Computed values

Within PBE0-D3(BJ)//ωB97X-D3(BJ), gas-phase ligand exchange between MoF6 and AlH3 to form MoHF5 and AlH2F (remark: not checked against measurements) is found to have a ΔH_rxn at 298 K of -68.1 kJ/mol.
the gas-phase reaction Mo(OMe)6 + NH3 → Mo(NH2)(OMe)5 + MeOH was studied in ωB97M(2)//PBE0-D3(BJ) (remark: not checked against measurements), where its enthalpy of reaction at 298 K equals 49.6 kJ/mol.
the reaction WOCl4(g) + Si2H6(g) → WO(SiH3)Cl3(g) + SiH3Cl(g) was studied in PW6B95-D3(BJ)//ωB97X-D3(BJ) (remark: not checked against measurements), where its ΔH_rxn at 298 K equals -20.4 kJ/mol.
the gas-phase reaction Hdmap → CH3NCH2CH(CH3)OH + CH3 (Hdmap: 1-dimethylamino-2-propanol) was studied in PBE0-D3(BJ) (remark: not checked against measurements), where its enthalpy of reaction at 298 K equals 313.1 kJ/mol and its entropy of reaction at 298 K and 1 bar equals 183 J/(mol K).
Within CCSD(T)//ωB97X-D3(BJ), the gas-phase protolysis NbBr5 + CH3OH → Nb(CH3O)Br4 + HBr (remark: the same calculation in ωB97M-V missed its lab check on transition metals' reaction enthalpies) is found to have a ΔH_rxn at 298 K of -42.6 kJ/mol.
the gas-phase reaction HF + cyclo[OSiH2OSiH2] → HOSiH2OSiH2F (second reactant: a molecular model of a siloxane ring of two Si; surface modeled: silica) was studied in PBE0-D3(BJ)//ωB97X-D3(BJ) (remark: not checked against measurements), where its ΔH_rxn at 298 K equals -162.6 kJ/mol.
the gas-phase reaction tmeda → CH3N(CH3)CHCH2 + HN(CH3)2 (tmeda: tetramethylethylenediamine) was studied in PBE0-D3(BJ) (remark: not checked against measurements), where its enthalpy of reaction at 298 K equals 54.0 kJ/mol and its entropy of reaction at 298 K and 1 bar equals 198 J/(mol K).
the gas-phase reaction RhCl(cod) + H2 → RhH(cod) + HCl (cod: 1,5-cyclooctadiene) was studied in ωB97M-V//PBE0-D3(BJ) (remark: not checked against measurements), where its enthalpy of reaction at 298 K equals 123.6 kJ/mol, its reaction Gibbs energy, Δ_rG, at T = 298 K and p = 1 bar equals 116 kJ/mol, its reaction Gibbs energy, Δ_rG, at T = 500 K and p = 1 bar equals 110 kJ/mol and its reaction Gibbs energy, Δ_rG, at T = 700 K and p = 1 bar equals 105 kJ/mol.
Within ωB97M(2)//PBE0-D3(BJ), the gas-phase reaction Ru(cymene)(chd) → Ru(chd) + cymene (chd: 1,3-cyclohexadiene, cymene: p-cymene) (remark: not checked against measurements; far from the other functionals) is found to have an enthalpy of reaction at 298 K of 371.3 kJ/mol.
Within ωB97M(2)//PBE0-D3(BJ), the gas-phase reaction SiH2Me2 + NH3 → SiHMe2(NH2) + H2 is found to have an enthalpy of reaction at 298 K of -42.1 kJ/mol.
the gas-phase reaction CH3NH2 → CH3 + NH2 was studied in ωB97M(2)//PBE0-D3(BJ), where its enthalpy of reaction at 298 K equals 358.5 kJ/mol.
the homogeneous gas reaction MoOCl4 + HCl → Mo(OH)Cl5 (addition route) was studied in r²SCAN-D4//ωB97X-D3(BJ) (remark: not checked against measurements), where its ΔH_rxn at 298 K equals 57.0 kJ/mol.